Computed values

tetragonal HfO8SiTiZr (I-4m2); DFT (PBE); one-third of the trace of the high-frequency dielectric tensor: 4.566
Ba2CaOsO6 (Fm-3m), neutral Ca-on-Ba antisite, 30-atom cell; DFT-LDA; mean outward relaxation of the nearest neighbours around the defect: -0.034 Å; largest host-atom relaxation distance: 0.596 Å
copper monotelluride, 2D form; DFT (PBEsol); electronic density of states near the Fermi level (within about 0.4 eV): 0.324 states/eV per atom
trigonal AlB2In3P3Sb3 (P31m); PET-OMat-S (machine-learned potential); atomic volume: 24.1 A^3/atom
monoclinic Ag3KSe2 (C2/m), (110) surface plane, 8.5-Å-thick slab; DFT (PBE); electron affinity: 3.12 eV
Ni2AsI (P-6m2); DFT (PBE); theoretical band-gap energy: 0.00 eV
LiBiPb2O6 (R3); DFT (PBEsol); unit-cell edge length a: 5.761 Å; cell parameter along the c axis: 14.58 Å
NbSi2 (P3212), neutral Nb vacancy, 27-atom cell, Nb-rich; DFT (PBEsol); ΔEf: 4.11 eV
tetragonal N2ScY (P4/mmm), (110) surface plane, 11.8-Å-thick slab; hybrid DFT (HSE06); theoretical direct band gap: 1.071 eV
orthorhombic In3Na2PbSn2 (Pmmm); PET-OMat-S (machine-learned potential); enthalpy of formation: -0.12 eV atom⁻¹
monoclinic CuInSSe (Cc), (010) surface plane, 8.0-Å-thick slab; DFT (PBEsol); surface energy γ: 0.44 J/m^2
hexagonal lanthana (P-3m1), N replacing O (4-fold site), sublattice concentration 1/18; r2SCAN+D3(BJ) (remark: doubtful: it includes the strain energy of another functional's geometry); ΔE_sub: 5.94 eV
monoclinic cadmium cyanamide (C2/m); mBJ (remark: doubtful); direction-averaged hole mass mh (harmonic mean): 0.815 m0
trigonal As5Ga6P (P3m1), neutral As vacancy (site 5 of 5), simulation box of 36 atoms; DFT (PBEsol); mean outward relaxation of the nearest neighbours around the defect: -0.335 Å; largest host-atom relaxation distance: 0.414 Å
orthorhombic CMoW (P21212), (001) surface plane, 18.1-Å-thick slab; DFT (PBE); electronic density of states near the Fermi level (within about 0.2 eV): 0.583 states/eV per atom
orthorhombic PTO (Cmm2), N replacing O (2-fold site), doped at 1 in 24, biaxially strained by -2.4% in the (110) plane; DFT (PBE); unit-cell edge length a: 5.296 Å; b lattice parameter: 5.505 Å; cell parameter along the c axis: 4.637 Å; ⟨dNN⟩ (dopant site, 2-fold coordination): 2.015 Å; ΔV_atom/V_atom: 0.176 %
rhombohedral Br6Cl6K3RbSe2 (R3m); PBE+D3(BJ) (remark: doubtful: the cell and its end members may not have kept one structure); mixing energy relative to K2SeBr3Cl3 and Rb2SeBr3Cl3 in the R-3m structure: 0.322 meV/atom
MoSi3C4 (P-43m); PET-OMat-S (machine-learned potential) (remark: not the ground state); VRH shear modulus G: 101.5 GPa; Young's modulus (Voigt–Reuss–Hill average): 259.3 GPa; highest Γ-point phonon frequency of the simulation cell: 771.6 1/cm; mixing energy relative to SiC and MoC in the F-43m structure: 271.7 meV/atom; ν_VRH: 0.278; longitudinal sound speed in the polycrystalline material: 8.849 km s⁻¹
monoclinic ordered Hf0.5Zr0.5Si (P21/c), (001) surface plane, 12.2-Å-thick slab; DFT (PBEsol); vacuum work function: 3.25 eV
cubic Ag3Ni (Pm-3m), (111) surface plane, 4.5-Å-thick slab; DFT (PBE); theoretical band-gap energy: 0.00 eV
YNi2B2C (I4/mmm), Mn substituting for Ni, 10% Mn; DFT (PBE); unit-cell edge length a: 3.535 Å; cell parameter along the c axis: 10.48 Å; ⟨dNN⟩ (dopant site, 4-fold coordination): 2.038 Å; ΔV_atom/V_atom: 0.187 %
mercury, thin (101)-oriented layer, approx. thickness 12 Å, Zn instead of the outermost Hg; DFT (PBE); electronic density of states near the Fermi level (within about 0.2 eV): 0.244 states/eV per atom
monoclinic ordered Si0.5Ge0.5 (C2/c), neutral Ge-on-Si antisite defect, Ge-rich limit, 32-atom supercell; DFT (r2SCAN); ΔEf: 0.37 eV
Ta2W4C3N3 (Cm); rev-vdW-DF2; enthalpy of formation: -0.60 eV atom⁻¹
trigonal Cd2MgO6Zn3 (P3m1), Ag replacing Zn (site 2 of 3), sublattice concentration 1/9; DFT (PBE); ΔE_sub: 3.54 eV
rhombohedral ordered PbS0.8Te0.2 (R-3m), (11-20) surface plane, 4.3-Å-thick slab; DFT (PBE); surface energy γ: 0.16 J/m^2
CuPt-ordered InGaSb2 (R3m), (11-20) surface, 11.2 Å film; DFT (PBEsol); surface energy γ: 0.46 J/m^2
tantalum diselenide, neutral Se vacancy in a sheet, Se-rich limit, 36-atom supercell; DFT (PBE); ΔEf: 1.69 eV
tetragonal ordered Sn0.625Ge0.125Si0.25 (I-42m); GFN1-xTB (tight binding); atomic volume: 29.1 A^3/atom
rhombohedral indium monoselenide (R3m), 2D form, thickness of 2 layers; PBE+D3; ionization potential (IP): 5.63 eV
L12 AuCu3 (Pm-3m), (111) surface plane, 6.5-Å-thick slab; DFT-LDA (remark: doubtful: the k-mesh, or the interpolation on it, may be too coarse); surface energy γ: 1.97 J/m^2
triclinic HfO16Ti6Zr (P1); GFN1-xTB (tight binding) (remark: doubtful); direction-averaged hole mass mh (harmonic mean): 1.645 m0